First-principles data

r²SCAN predicts that an In atom (with a share of the trapped electrons; neighbours O at 2.12, 2.15, 2.26 and 2.54 Å; nearest metal Zn at 2.72 Å; 1.92 Å from the defect) at an O vacancy (charge 0; the missing O was bonded to 2 In and 1 Zn; nearest metals Zn at 1.7 Å, In at 1.9 Å, In at 2.4 Å, Zn at 2.9 Å and Zn at 3.1 Å) in a-InGaZnO4 (cooling rate 270 K/ps) (remark: not checked against measurements; a learned potential made the glass; with the core hole its sign may differ) has an initial-state contribution to the In 1s binding energy shift from the average over In atoms in the defect-free film of 0.11 eV and an initial-state In 1s core-level shift (CLS) from the same atom's binding energy in the pristine structure of 0.41 eV.